Within HSE06 (partly with r²SCAN force constants) + T-matrix and Boltzmann transport, a potassium-on-silicon substitution in 4H-silicon carbide (4H, site Si_k, q = +1, 2S = 2, no phonon-carrier scattering, directional avg.) (remark: the same calculation in r2SCAN missed its lab check on dopants that give free carriers; the defect's scattering is probably a little low; leaves out scattering by the defect's spin or reorientation; from a small supercell, whose images affect the defect strongly) is found to have a threshold defect concentration (lowering the lattice thermal conductivity at 300 K by 10%) of 1.4e+18 cm⁻³ and a threshold defect concentration (lowering the lattice thermal conductivity at 300 K by 50%) of 4e+19 cm⁻³.
Within PBEsol (partly with r²SCAN force constants) + T-matrix and Boltzmann transport, interstitial H in zinc-blende ZnSe [F-43m] (charge +1, no free-carrier scattering) (remark: the same calculation in r2SCAN missed its lab check on dopants that give free carriers; the defect's scattering is probably a little low; rough, as an atom is too loosely held to be harmonic) is found to have a threshold defect concentration (lowering the lattice thermal conductivity at 300 K by 10%) of 5.8e+18 cm⁻³ and a threshold defect concentration (lowering the lattice thermal conductivity at 300 K by 50%) of 1.3e+20 cm⁻³.
A titanium-on-aluminum substitution in AlN (aluminum nitride) (charge q = 0, spin moment 1 μB, orientationally averaged) was studied in HSE06 (partly with r²SCAN force constants) + T-matrix and Boltzmann transport (remark: the same calculation in r2SCAN missed its lab check; leaves out scattering by the defect's spin or reorientation), where its threshold defect concentration (lowering the lattice thermal conductivity at 300 K by 10%) equals 4.6e+18 cm⁻³ and its threshold defect concentration (lowering the lattice thermal conductivity at 300 K by 50%) equals 8.7e+19 cm⁻³.
The iron interstitial in zinc-blende boron nitride (+1 charge state with 1 unpaired e⁻, excluding scattering by free carriers) was studied in HSE06 (partly with r²SCAN force constants) + T-matrix and Boltzmann transport (remark: the same calculation in r2SCAN missed its lab check on dopants that give free carriers; the defect's scattering is probably a little low; leaves out scattering by the defect's spin or reorientation; from a small supercell, whose images affect the defect strongly; rough, as a distortion around the defect is nearly unstable), where its threshold defect concentration (lowering the lattice thermal conductivity at 300 K by 10%) equals 1.3e+18 cm⁻³ and its threshold defect concentration (lowering the lattice thermal conductivity at 300 K by 50%) equals 1.9e+19 cm⁻³.